Computed values

[PBE] Cd2SeSO8 in Pm: distance from oxygen to the closest atom in its first coordination shell = 1.473 angstrom, maximum first-shell bond length around oxygen = 1.691 angstrom
[PBE] AlTaO4 in C2/m: distance from oxygen to the closest atom in its first coordination shell = 1.822 angstrom, maximum first-shell bond length around oxygen = 2.173 angstrom
[r2SCAN] ZnI2O6 in P21: distance from oxygen to the closest atom in its first coordination shell = 1.819 angstrom, maximum first-shell bond length around oxygen = 2.082 angstrom
[LDA] θ-Al2O3: distance from oxygen to the closest atom in its first coordination shell = 1.754 angstrom, maximum first-shell bond length around oxygen = 1.984 angstrom